Calculated properties

compound  space group  case  theory  remark  ΔE relative to the Fm-3m configuration [meV/atom]
Sr2HgGe  Pm-3m  -  HSEsol  doubtful: it includes the strain energy of another functional's geometry  -27.59
HfCo2Ga  #221  -  r2SCAN  doubtful: it includes the strain energy of another functional's geometry  107.3
YPd2Bi  #123  P4/mmm atomic arrangement with 33% mixed pairs  PBEsol  -  101.1
Ti2MnFe  #123  P4/mmm atomic arrangement with 33% mixed pairs  LDA  doubtful  0.058
VRu2Ga  #221  -  BLYP  doubtful: it includes the strain energy of another functional's geometry  36.62
K2ZrPoO6  P4/mmm  P4/mmm order with 67% unlike pairs  PET-MAD-S 1.6 (machine-learned potential)  -  44.73
NbCo2Ag  #123  P4/mmm atomic arrangement with 67% mixed pairs  RPA@r2SCAN  -  34.13
Cs2PbHgCl6  #123  P4/mmm atomic arrangement with 67% mixed pairs  PBEsol+D3  doubtful: it includes the strain energy of another functional's geometry  8.983